Q: What does r2SCAN+rVV10 give for 2H-BaNiO₃ [No. 194]?
A: The formation energy per atom is -2.0 eV per atom.

Q: What does HSE06+D3 give for BiAu₄Sb₄P₇F₄₈ [No. 1]?
A: The formation energy per atom is -2.3 eV per atom.

Q: What does GGA-PBEsol give for Ta₅C₃N₃ [No. 12]?
A: The formation energy per atom is -0.9 eV per atom.

Task: estimate the r²SCAN result for Ga8B7N7Cl24 [P1].
Answer: formation energy per atom -1.3 eV per atom